Simulation summary

At the PET-OMat-S (machine-learned potential) level, Ag4Pt4Bi (I4/mmm) (remark: without LO-TO splitting) shows a highest-frequency Γ mode without LO–TO splitting of 154 cm^-1.
At the PET-MAD-S 1.6 (machine-learned potential) level, La2Ir3GaSi4 (lanthanum iridium gallium silicide) (P-4m2, #115) (remark: without LO-TO splitting) shows a highest-frequency Γ mode without LO–TO splitting of 307 cm^-1.